Task: estimate the PBE result for the neutral point defect V_W in hafnium niobium tungsten nitride Hf2Nb3WN6 (P3m1, trigonal) (48-atom host supercell, chemical potentials taken from the elemental phases).
Answer: E_f -0.92 eV

Q: What does r2SCAN give for the neutral point defect V_O (next to 1 Sn and 1 Zr) in barium zirconium tin oxide Ba2ZrSnO6 (P4/mmm, tetragonal) (30-atom host supercell, chemical potentials taken from the elemental phases)?
A: The E_f is 4.82 eV.

Task: estimate the PET-OMat-S (machine-learned potential) result for the neutral point defect V_N (site 1 of 2) in Hf4CN2 (I-4m2, tetragonal) (35-atom host supercell, chemical potentials taken from the elemental phases).
Answer: E_f 3.72 eV

Task: estimate the PBE result for the neutral point defect B_i in AlB2-type manganese diboride (P6/mmm, hexagonal) (24-atom host supercell, B-rich regime).
Answer: E_f 4.08 eV

Q: What does PBEsol give for the neutral point defect H_i in tin germanide SnGe2 (P3m1, trigonal) (24-atom host supercell, Ge-rich regime)?
A: The E_f is 1.16 eV.

Task: estimate the SevenNet-l3i5 (machine-learned potential) result for the neutral point defect Sn_Si (site 4 of 4) in ordered Sn0.1Si0.4Ge0.5 (Cm, monoclinic) (30-atom host supercell, chemical potentials taken from the elemental phases).
Answer: E_f 0.12 eV

Q: What does PET-OMat-S (machine-learned potential) give for the neutral point defect Si_Fe in cobalt iron silicide Co2FeSi (Fm-3m, cubic) (32-atom host supercell, chemical potentials taken from the elemental phases)?
A: The E_f is -0.46 eV.

Task: estimate the PBE+rVV10L result for the neutral point defect F_i in fluorite calcium fluoride (24-atom host supercell, F-rich regime) (remark: doubtful: it includes the strain energy of another functional's geometry).
Answer: E_f 1.11 eV